Calculated properties

2H-MoS$_2$ (#194), O$_{S}$–P$_{S}$, 2H polytype, at the measured lattice, charge -1, C3v symmetry, atom: the defect's O, with 3 Mo as neighbours; r2SCAN meta-GGA; largest eigenvalue of the on-site force-constant matrix (all other atoms held fixed) 16.1 eV/Å²; middle eigenvalue of the on-site force-constant matrix with all other atoms held fixed 12.8 eV/Å²; minimum principal value of the onsite force-constant tensor Φ$_{ii}$ (all other atoms clamped) 12.6 eV/Å²
zinc-blende GaP (F-43m), O on P's site next to Si on Ga's site, charge 0, Cs symmetry, atom: the defect's O, with 1 Si and 1 Ga as neighbours; r2SCAN meta-GGA; largest eigenvalue of the on-site force-constant matrix (all other atoms held fixed) 32.5 eV/Å²; middle eigenvalue of the on-site force-constant matrix with all other atoms held fixed 4.37 eV/Å²; minimum principal value of the onsite force-constant tensor Φ$_{ii}$ (all other atoms clamped) 2.76 eV/Å²
monoclinic Ga$_2$O$_3$, Be$_{Ga}$–Li$_{i}$, charge 0, at a 4-fold site of Ga, Cs symmetry, atom: the defect's Be, with 3 O and 1 Li as neighbours; r2SCAN meta-GGA; largest eigenvalue of the on-site force-constant matrix (all other atoms held fixed) 24.6 eV/Å²; middle eigenvalue of the on-site force-constant matrix with all other atoms held fixed 19.8 eV/Å²; minimum principal value of the onsite force-constant tensor Φ$_{ii}$ (all other atoms clamped) 5.86 eV/Å²
4H-SiC (P63mc), P on Si's site next to vanadium (V, which isn't a vacancy) on Si's site, 4H polytype, charge +1, C1 symmetry, atom: the defect's P, with 4 C as neighbours; r2SCAN meta-GGA; largest eigenvalue of the on-site force-constant matrix (all other atoms held fixed) 31.6 eV/Å²; middle eigenvalue of the on-site force-constant matrix with all other atoms held fixed 29.9 eV/Å²; minimum principal value of the onsite force-constant tensor Φ$_{ii}$ (all other atoms clamped) 29.3 eV/Å²